Computed values

[r²SCAN] yttrium aluminum garnet (Y3Al5O12), substitutional Sc on the Y site: nearest-neighbour Sc–O distance, charge state +1 = 2.15 Å, Sc dopant offset from the lattice site at q = +1 = 0.32 Å, nearest-neighbour Sc–O distance, charge state -1 = 2.29 Å, Sc dopant offset from the lattice site at q = -1 = 0.01 Å
[r²SCAN] amorphous gallium-zinc oxide (2:1 Ga:Zn), Ga atom (with a share of the trapped electrons; neighbours O at 1.91, 1.91, 2.04 and 2.28 Å; nearest metal Ga at 2.46 Å; 4.2 Å from the defect) at interstitial H (charge -1; as a hydroxyl; nearest metals Zn at 2.4 Å, Ga at 2.4 Å, Ga at 2.4 Å, Zn at 2.5 Å and Ga at 2.6 Å) (remark: not checked against measurements; a learned potential made the glass; metals trap two of the electrons; includes a lasting rearrangement of the glass; without the cell's charged background, about 0.2 eV higher per unit of positive charge; with the core hole its sign may differ): initial-state Ga 1s core-level binding energy shift relative to the Ga average in the defect-free film = -0.13 eV, initial-state Ga 1s core-level binding energy shift relative to the same atom in the defect-free structure = 0.17 eV